First-principles data

Within DFT (r2SCAN), an O atom (bonded to 1 Ga and 2 Zn; 3.26 Å from the defect) at an O vacancy (charge 0; the missing O was bonded to 1 Ga and 2 Zn; nearest metals Ga at 1.5 Å, Zn at 1.7 Å, Zn at 2.8 Å, In at 3.1 Å and Ga at 3.6 Å) in amorphous InGaZnO4 of low density (4.75 g/cm³) (remark: such values missed their lab check; a learned potential made the glass) is found to have a quadrupole coupling C_Q of ¹⁷O of 4.70 MHz and a field-gradient asymmetry η of 0.61.